BaMnN3 (Cmcm), (100) surface, 6.2 Å film / PBEsol / avg. NN distance rNN 1.757 Å / closest atom–atom distance 1.227 Å
La2GaAl2Ge (P-6m2), (11-20) surface, 4.3 Å film / r2SCAN / surface energy γ 1.21 J/m^2